[r2SCAN with HSE06 band edges] tetragonal perovskite PTO, arsenic substitutional on lead, μi = μi(pure element) for every species (remark: not checked against measurements): defect formation energy at mid-gap = 1.04 eV, thermodynamically stable charge state at EF = E_VBM + Eg/2 = 1 e
[HSE] B-tantala, cadmium substitutional on tantalum, μi = μi(pure element) for every species (remark: a hybrid suits this metal reservoir poorly; not checked against measurements): defect formation energy at mid-gap = 9.10 eV, thermodynamically stable charge state at EF = E_VBM + Eg/2 = -3 e, energy of formation for net charge +3 with the electron chemical potential at the VBM = 8.03 eV, energy of formation for net charge +2 with the electron chemical potential at the VBM = 8.90 eV, energy of formation for net charge +1 with the electron chemical potential at the VBM = 9.89 eV, energy of formation for net charge -3 with the electron chemical potential at the VBM = 16.24 eV
[r2SCAN with HSE06 band edges] wurtzite GaN (P63mc), interstitial Mo, with the pure elements as reservoirs (remark: a lower state may be missing; not checked against measurements): defect formation energy at mid-gap = 7.31 eV, thermodynamically stable charge state at EF = E_VBM + Eg/2 = 2 e
[r2SCAN with HSE06 band edges] rhombohedral yttrium oxyfluoride, hydrogen substitutional on fluorine, μi = μi(pure element) for every species (remark: not checked against measurements): defect formation energy at mid-gap = 5.23 eV, thermodynamically stable charge state at EF = E_VBM + Eg/2 = 0.00 e